Computed values

oxygen substituting for selenium in a free-standing black-phosphorus-like puckered GeSe monolayer by dielectric-dependent range-separated hybrid r2SCAN (remark: the defect holds the carrier little better than the perfect sheet does; one charge is never the lowest in HSE06 (negative U); such values missed their lab check) => (−1/0) CTL above the VBM 2.25 eV, (−1/0) CTL below the CBM 0.40 eV, ε(0/-1) vs. vacuum -3.26 eV
alpha-alumina, point defect Sb_Al by G0W0 from r2SCAN + r2SCAN relaxation energies (remark: a charge may not be stable; an unsure finite-size correction; the host's gap may be too narrow; not converged with the cell's size; not checked against measurements) => (−4/−2) CTL above the VBM 8.79 eV
zinc-blende indium antimonide [No. 216], point defect Mgᵢ by r2SCAN+rVV10 with HSE06 band edges + a hydrogenic model with r2SCAN's band mass (remark: an unsure finite-size correction; a lower state may be missing; spin-orbit coupling matters here, and is left out; this method missed its lab check) => (+1/+2) CTL above the VBM 0.35 eV, (+1/+2) CTL below the CBM 0.01 eV, (0/+1) CTL above the VBM 0.36 eV, (0/+1) CTL below the CBM 0.00 eV
2H-molybdenum diselenide, point defect Taᵢ by r2SCAN+rVV10 with HSE06 band edges (remark: a lower state may be missing; spin-orbit coupling matters here, and is left out; less sure for a partly filled d or f shell; a charge may not be stable) => (+2/+3) CTL above the VBM 0.28 eV, (+2/+3) CTL below the CBM 1.11 eV
added Ga atom in organosilicate glass (SiCOH), methyl-to-silicon ratio 2:3, mean over cells' lowest sites by r2SCAN+rVV10 on r2SCAN geometries (remark: not checked against measurements; the glass is a bond-switching model) => (0/+1) CTL above the VBM 4.35 eV
triclinic HZO [No. 2], point defect Wᵢ, an ordered alloy by DD-RSH-CAM (remark: a lower state may be missing; spin-orbit coupling matters here, and is left out; less sure for a partly filled d or f shell; this method missed its lab check) => (+4/+5) CTL above the VBM 2.52 eV, (+4/+5) CTL below the CBM 3.99 eV, (+3/+4) CTL above the VBM 3.04 eV, (+3/+4) CTL below the CBM 3.48 eV, (+2/+3) CTL above the VBM 3.87 eV, (+2/+3) CTL below the CBM 2.65 eV
added Ir atom in organosilicate glass (SiCOH), methyl-to-silicon ratio 2:3, mean over cells' lowest sites by r²SCAN (remark: not checked against measurements; the glass is a bond-switching model) => (0/+1) CTL above the VBM 2.72 eV, (−1/0) CTL above the VBM 3.83 eV
silicon-I, Ga_Si-Pt_Si complex, net spin 1 μB at charge 0 and 0 μB at charge -1 by DD-r2SCAN (remark: the spin is unsure) => (−1/0) CTL above the VBM 0.77 eV, (−1/0) CTL below the CBM 0.37 eV
zinc-blende ZnSe [F-43m], Li on Zn's site by DD-RSH-CAM (remark: this method missed its lab check) => (−1/+1) CTL above the VBM 0.21 eV, (−1/+1) CTL below the CBM 2.87 eV
zinc-blende CdS [F-43m], interstitial Ta by r2SCAN with HSE06 band edges (remark: a lower state may be missing; spin-orbit coupling matters here, and is left out; less sure for a partly filled d or f shell) => (+1/+2) CTL above the VBM 1.82 eV, (+1/+2) CTL below the CBM 0.29 eV
zinc-blende GeSi [F-43m], Ni on Si's site by r2SCAN with HSE06 band edges (remark: less sure for a partly filled d or f shell; this method missed its lab check) => (−1/0) CTL above the VBM 0.57 eV, (−1/0) CTL below the CBM 0.52 eV
FeSi-type ruthenium monosilicide, point defect Crᵢ by r2SCAN with HSE06 band edges (remark: an unsure finite-size correction; a lower state may be missing; spin-orbit coupling matters here, and is left out; less sure for a partly filled d or f shell; this method missed its lab check) => (+2/+3) CTL above the VBM 0.37 eV, (+2/+3) CTL below the CBM 0.37 eV
Cl adsorbed on free-standing monolayer 1T-SnS₂ by rev-vdW-DF2 (remark: one charge is never the lowest in HSE06 (negative U); such values missed their lab check) => (0/+1) CTL above the VBM 1.03 eV, (0/+1) CTL below the CBM 0.46 eV, ε(+1/0) vs. vacuum -5.92 eV, (−1/0) CTL above the VBM 1.24 eV, (−1/0) CTL below the CBM 0.24 eV, ε(0/-1) vs. vacuum -5.70 eV
2H-tungsten disulfide, point defect Y_W by G0W0 from r2SCAN + r2SCAN+rVV10 relaxation energies (remark: a charge may not be stable; less sure for a partly filled d or f shell; a doubtful quasiparticle; not converged with the cell's size; not checked against measurements) => (−3/−2) CTL above the VBM 1.63 eV
rhombohedral yttrium oxyfluoride, point defect Asᵢ by HSE06 (remark: a lower state may be missing; the host's gap may be too narrow; this method missed its lab check) => (−1/+1) CTL above the VBM 3.77 eV, (−1/+1) CTL below the CBM 2.86 eV
monoclinic hafnium oxide [No. 14], point defect Se_O, on the O site with 3 Hf neighbours at a mean 2.08 Å, net spin 1 μB at charge +1 and 0 μB at charge 0 by DD-r2SCAN (remark: it has rearranged away from the named sites; one charge is never the lowest (negative U)) => (0/+1) CTL above the VBM 2.38 eV, (0/+1) CTL below the CBM 4.20 eV